First-principles data

r2SCAN predicts that Nb2HfCN2 in #156 (+2.25% shear strain between [1-100] and [0001]) has a density of states within about 0.2 eV of the Fermi level of 0.393 states/eV per atom, an energy relative to the unstrained cell of 3.879 meV/atom and a shear stress of 4.766 GPa.

PBE gives In2GaSb3 in P3m1 (-3% uniaxial strain along [0001]) a density of states within about 0.2 eV of the Fermi level of 0.039 states/eV per atom, an energy relative to the unstrained cell of 6.570 meV/atom and a uniaxial stress, positive in tension of -2.021 GPa.

WC predicts that Ti5C2N3 in #166 has a density of states within about 0.2 eV of the Fermi level of 0.316 states/eV per atom.

PBEsol predicts that BeCuPI in #25 (at 1 GPa) has a density of states within about 0.2 eV of the Fermi level of 0.290 states/eV per atom and a mean Fermi velocity of 4.697 10⁵ m/s.

WC predicts that CuCoW6 in #200 (remark: doubtful: the average over energy may be far from the value at the Fermi level itself, and can even change the other way) has a density of states within about 0.2 eV of the Fermi level of 1.041 states/eV per atom.

PBE gives ReSTe in #187 (at 2 GPa) a density of states within about 0.2 eV of the Fermi level of 0.852 states/eV per atom.

SCAN gives InAuO2 in #166 (-2% uniaxial strain along [11-20]) a density of states within about 0.2 eV of the Fermi level of 0.102 states/eV per atom.

PBEsol gives orthorhombic RuB2 (+0.8% biaxial strain in the (001) plane) a density of states within about 0.2 eV of the Fermi level of 0.217 states/eV per atom, an energy relative to the unstrained cell of 2.207 meV/atom and a mean in-plane stress, positive in tension of 5.004 GPa.

rVV10 gives Pt3Ge in #225 (at 15 GPa) a density of states within about 0.2 eV of the Fermi level of 0.587 states/eV per atom and a mean Fermi velocity of 6.336 10⁵ m/s.

WC predicts that Nb4GeC3 in P-43m has a density of states within about 0.2 eV of the Fermi level of 0.469 states/eV per atom.

PBE+U gives TiCuCaO4 in #107 (on the lattice of SrCuTiO4) a density of states within about 0.2 eV of the Fermi level of 0.115 states/eV per atom.

revTPSS predicts that YAl2Ge2 in P-3m1 has a density of states within about 0.2 eV of the Fermi level of 0.305 states/eV per atom.